Simulation summary

formula, case, theory, remark, "core-level C 1s binding energy (from the vacuum level of the adsorbate-free surface, calibrated to one measured line) [eV]"
amorphous SiO2 with 4.1 Si-CH3 per nm², "C atom (in a molecule with no bond to the surface; bonded to 3 H and C; one of 3 alike) of intact adsorbed dicobalt hexacarbonyl tert-butylacetylene, coverage 0.69 per nm²", PBEsol ΔSCF on r2SCAN+rVV10 geometries, "its lab check passed, but had no case like this; one small patch, and a learned potential made the glass", 289.39